VRuO₅ in P4/n, #85 | r2SCAN+rVV10 | theoretical density 4.76 g/cm³ | energy relative to competing phases 46 meV/atom | E_coh 5.44 eV per atom
Be₃Sb₂P₄ in P2₁/c, #14 | r2SCAN+rVV10 | theoretical density 3.78 g/cm³ | energy relative to competing phases 70 meV/atom | E_coh 3.72 eV per atom
Bi₅Ga₃ in C2/m, #12 | r2SCAN+rVV10 | theoretical density 8.87 g/cm³ | energy relative to competing phases 15 meV/atom | E_coh 2.71 eV per atom | electronic DOS g(EF) 0.18 per eV per atom
Ca3RuO5 in P212121 | r²SCAN | theoretical density 4.09 g/cm³ | energy relative to competing phases 110 meV/atom | E_coh 5.45 eV per atom
Ga2Te in I41/amd | r2SCAN+rVV10 | theoretical density 5.31 g/cm³ | E_coh 3.08 eV per atom | electronic DOS g(EF) 0.007 per eV per atom
titanium(III) sulfide (Ti₂S₃) in C2/m, #12 | r2SCAN+rVV10 | theoretical density 3.69 g/cm³ | E_coh 5.48 eV per atom | electronic DOS g(EF) 0.485 per eV per atom; vs expt.: Ti2S3 (hexagonal): density = 3.56 g/cm³
TcTiO₄ in P4̄2₁m, #113 | r²SCAN | theoretical density 5.40 g/cm³ | energy relative to competing phases 8 meV/atom | E_coh 6.21 eV per atom
MoLuO₃ in P1̄, #2, nonmagnetic calculation | r²SCAN | theoretical density 8.93 g/cm³ | E_coh 6.61 eV per atom
In₂Sc₂N₃ in P3̄m1, #164 | r²SCAN | theoretical density 5.20 g/cm³ | energy relative to competing phases 54 meV/atom | E_coh 5.11 eV per atom | electronic DOS g(EF) 0.13 per eV per atom
Zn2ZrS4 in Pm | r2SCAN+rVV10 | theoretical density 3.96 g/cm³ | energy relative to competing phases 25 meV/atom | E_coh 4.39 eV per atom
BaYCuFeO5 in P4mm | r2SCAN+U | theoretical density 6.10 g/cm³ | energy relative to competing phases -1 meV/atom
Ir₉MnMo₂ in R3̄m, #166 | r2SCAN+rVV10 | theoretical density 19.31 g/cm³ | energy relative to competing phases 27 meV/atom | E_coh 7.28 eV per atom | electronic DOS g(EF) 0.75 per eV per atom